First-principles data

Q: What does vdW-DF2 give for GaCl3 on p(2×2)-O/Ru(0001), 0.25 ML O in hcp hollows (molecularly adsorbed at 0.99 per nm²) (remark: not checked against measurements; counts from the monomer, though the vapour can be largely dimers; at best metastable, as a reacted form is lower in r2SCAN+rVV10)?
A: The adsorption energy (negative if bound) is -1.49 eV.

Q: What does HSE06-D3//r²SCAN+rVV10 give for W(NtBu)2(NMe2)2 adsorbed on β-Si3N4(0001) with 6.0 NH2 and 6.0 NH per nm² (molecularly adsorbed at 0.67 per nm²) (remark: not checked against measurements)?
A: The adsorption energy (negative if bound) is -0.91 eV.

Task: estimate the rev-vdW-DF2//r²SCAN+rVV10 result for Co(acac)3 on a hydroxylated α-Al2O3(0001) slab with 15.3 nm⁻² bridging OH (molecularly adsorbed at 0.73 per nm²) (remark: not checked against measurements).
Answer: adsorption energy (negative if bound) -0.79 eV

Q: What does r²SCAN+rVV10 give for MeOH adsorbed on amorphous HfO2 with 6.7 OH per nm² (molecularly adsorbed at 0.84 per nm²) (remark: not checked against measurements; one small patch, and a learned potential made the glass)?
A: The adsorption energy (negative if bound) is -1.14 eV.

Q: What does r²SCAN+rVV10 give for SiCl2 on the bare RuAl(110) surface (molecularly adsorbed at 1.00 per nm²) (remark: this method missed its lab check; at best metastable, as a reacted form is lower in r2SCAN+rVV10)?
A: The adsorption energy (negative if bound) is -3.69 eV.

Task: estimate the ωB97M-V//r²SCAN+rVV10 result for thiophene adsorbed on α-quartz SiO2(0001) with 9.7 geminal silanols per nm² (molecularly adsorbed at 0.70 per nm²) (remark: the same calculation in r2SCAN+rVV10 missed its lab check).
Answer: adsorption energy (negative if bound) -0.40 eV

Task: estimate the RPBE//rev-vdW-DF2 result for Al(C2H5)I2 adsorbate on Al3Ta(110), Al-terminated (remark: the same calculation in rev-vdW-DF2 missed its lab check).
Answer: adsorption energy (negative if bound) -1.11 eV and formation energy (against Al(s), CH4(g), HI(g) and H2(g)) -1.43 eV

Q: What does r²SCAN+rVV10 give for benzaldehyde adsorbed on hydroxylated anatase TiO2(001), with 4.7 terminal OH per nm² (molecularly adsorbed at 0.78 per nm²) (remark: not checked against measurements; the real surface's reconstruction is left out)?
A: The adsorption energy (negative if bound) is -0.96 eV.

Task: estimate the optB88-vdW//rev-vdW-DF2 result for CO2(ads) on Cu(111) (remark: the same calculation in rev-vdW-DF2 missed its lab check).
Answer: adsorption energy (negative if bound) -0.19 eV and formation energy (against H2O(g), CH4(g) and H2(g)) 1.68 eV

Task: estimate the r²SCAN+rVV10//rev-vdW-DF2 result for SiH2I2 adsorbed on Si-terminated MnP-type RhSi(011) (axes b < a < c) precovered with 1.9 acac per nm² (1.58 nm² cell, acac: acetylacetonate) (remark: the same calculation in rev-vdW-DF2 missed its lab check on clean surfaces; an adsorbed state may be short-lived; it may split as it lands).
Answer: adsorption energy (negative if bound) -0.94 eV

Task: estimate the rev-vdW-DF2 result for atomic Cl adsorbed on Si-terminated tetragonal MoSi2(112) precovered with 8.1 Cl per nm² (lateral cell area: 1.24 nm²) (remark: this method missed its lab check on clean surfaces; the surface itself rearranges; the layer has a lower arrangement that the search missed; may include a further rebuilding of the surface).
Answer: adsorption energy (negative if bound) -2.54 eV and change in adsorption energy from the clean surface (positive if weaker) 1.23 eV

Task: estimate the RPBE//rev-vdW-DF2 result for CH3NH2 adsorbed on the Co/Si termination of CoSi2(110) (remark: the same calculation in rev-vdW-DF2 missed its lab check).
Answer: adsorption energy (negative if bound) -0.65 eV and formation energy (against CH4(g), NH3(g) and H2(g)) 0.51 eV

Task: estimate the ωB97M-V//r²SCAN+rVV10 result for RuO4 on Si(111) whose top Si atoms each carry one H (molecularly adsorbed at 0.87 per nm²) (remark: not checked against measurements; at best metastable, as a reacted form is lower in r2SCAN+rVV10; a bond of the surface opens).
Answer: adsorption energy (negative if bound) -3.90 eV

Q: What does ωB97M-V//r²SCAN+rVV10 give for Si2Cl6 on fluorinated monoclinic ZrO2(-111) with 18.0 F/nm² (molecularly adsorbed at 0.75 per nm²) (remark: not checked against measurements; the surface is metastable, as it has a lower form)?
A: The adsorption energy (negative if bound) is -0.59 eV.

Q: What does optB88-vdW//rev-vdW-DF2 give for Mo((CH3)3CN)2(N(CH3)2)2 adsorbed on Mo(110) precovered with 4.6 O per nm² (lateral cell area: 1.75 nm²) (remark: the same calculation in rev-vdW-DF2 missed its lab check on clean surfaces)?
A: The adsorption energy (negative if bound) is -4.17 eV and the change in adsorption energy from the clean surface (positive if weaker) is 0.51 eV.

Task: estimate the ωB97M-V//r²SCAN+rVV10 result for WF6 on the Ge(100)-(2×1):Cl surface, one Cl on every dimer atom (molecularly adsorbed at 0.78 per nm²) (remark: not checked against measurements).
Answer: adsorption energy (negative if bound) -0.29 eV